Compound, System, Functional, Molecular dipole moment [D]
gaseous MoMeF4, name: tetrafluoro(methyl)molybdenum, ωB97M-V without VV10//ωB97X-D3(BJ), 1.86